Formula	Case	Method	Remark	Quadrupole coupling C_Q of ⁷¹Ga [MHz]	Field-gradient asymmetry η
low-density a-InGaZnO<sub>4</sub> (ρ = 5.53 g/cm³)	Ga atom (neighbours O at 1.79, 1.83, 1.89 and 1.95 Å; nearest metal Zn at 2.82 Å; 3.06 Å from the defect) at an O vacancy (charge +2; the missing O was bonded to 1 In and 2 Ga; nearest metals In at 2.3 Å, Ga at 2.5 Å, Zn at 2.9 Å, Ga at 3.1 Å and Ga at 3.5 Å)	LAK on r²SCAN geometries	such values missed their lab check; a learned potential made the glass	-20.1	0.46